uncovered (111) face of rhodium, surface Rh atom (bonded to 9 Rh, and to B of the adsorbate; 0.1 Å below the adsorbate-free surface's top heavy atom) beside intact adsorbed BCl3, surface coverage 1.01 nm⁻² | RPBE ΔSCF on r2SCAN+rVV10 geometries (remark: its lab check passed, but had no case like this; at best metastable, as a reacted form is lower) | binding energy of the Rh 3d5/2 photoemission line (zero at the Fermi level, calibrated using one measured line) 307.03 eV | binding energy offset of the rhodium 3d5/2 photoemission peak from the substrate's own peak -0.19 eV